At the DFT (r2SCAN) level, CSi3 (Cm) shows an enthalpy of formation of 0.1 eV atom⁻¹.

According to DFT (r2SCAN), hexagonal Mn$_3$Ge (ε$_{biax}$ = -1.2% in the (11$\bar{2}$0) plane) has a lowest optical-branch frequency at the BZ center (negative for an imaginary mode) of 117.7 cm^-1.

According to hybrid DFT (HSE06), triclinic K$_4$H$_4$Te$_3$S (P1, No. 1) has a computed band gap E$_g$ of 1.3 eV.

According to DFT (LDA), trigonal Pd$_2$Cd$_3$ intermetallic (P$\bar{3}$m1, No. 164) has a density of states N(E) averaged over approximately E$_F$ ± 0.2 eV of 0.371 states/eV per atom.

At the MACE-MPA-0 (machine-learned potential) level, rhombohedral Ge$_3$Si (R3m, No. 160) (ε$_{biax}$ = +1% in the (0001) plane) shows a volume per atom of 23 Å3/atom.

According to hybrid DFT (HSE06), monoclinic Ag$_2$Al$_2$SSe$_3$ (C2, No. 5) has a computed band gap E$_g$ of 2.5 eV.

According to AM05, orthorhombic PdAu$_5$ intermetallic (Cmmm, No. 65) has a volume per atom of 17 Å3/atom.

According to DFT (r2SCAN), tetragonal Y$_4$Au$_3$Li intermetallic (P4/mmm, No. 123) (ε$_{biax}$ = +1.2% in the (001) plane) has a strain component in the direction normal to (001) of -1.057 %.

At the GW (G0W0 from HSE06) level, cubic Cs$_2$LiAlCl$_6$ (cesium lithium aluminum chloride) (Fm$\bar{3}$m, No. 225) shows a computed E$_g$ (direct) of 7.052 eV.

According to PET-MAD-S 1.6 (machine-learned potential), InSc2Hf (P4/mmm) (remark: doubtful: it relaxed to a cell whose proportions differ from the given one's by over 8%) has a lowest optical-branch frequency at the BZ center (negative for an imaginary mode) of 80.76 cm^-1.

At the DFT (PBEsol) level, orthorhombic Cu$_2$PtNi intermetallic (Pmmm, No. 47) (lattice parameters set to Ru$_2$PtNi values) shows an average electron speed at the Fermi level of 2.464 10⁵ m/s, a maximum atom-resolved spin moment of 0.079 μ_B and a spin polarization P close to the Fermi level of -25.53 %.

At the TASK level, Al3P2As (P3m1) (+1.5% uniaxial strain along [1-100], other dimensions held) shows a computed band gap E$_g$ of 2.2 eV.

According to DFT (PBEsol), tetragonal InAlP$_2$ (indium aluminum phosphide) (P$\bar{4}$m2, No. 115) (ε$_{biax}$ = -1.5% in the (100) plane) (remark: without LO-TO splitting) has an ω$_{max}$(Γ) of 430 cm^-1.

At the PBE0-1/3 level, CaS2 (Immm) shows a computed E$_g$ (direct) of 4.270 eV.

According to hybrid DFT (HSE06), monoclinic BaSrSn$_2$Se$_4$ (barium strontium tin selenide) (P2/m, No. 10) has a computed E$_g$ (direct) of 1.607 eV.

At the evGW0@r2SCAN level, hexagonal NaGeSb (P6$_3$mc, No. 186) (ε$_{biax}$ = +1% in the (0001) plane) shows a computed band gap E$_g$ of 0.5 eV.